crystal	system	method	remark	IR intensity per cell with the field normal to the surface [km/mol]
α-quartz SiO2(10-10) with 7.6 vicinal silanols per nm²	band of the O-H stretch of hydrogen-bonded OH bonded to Si (the higher in wavenumber of 2 such; one mode per cell) at the reacting site after the step O-H* + HfCl4 → O-HfCl3* + HCl, 1.3 nm² cell	r²SCAN+rVV10	not checked against measurements; the product may have lower forms	0.6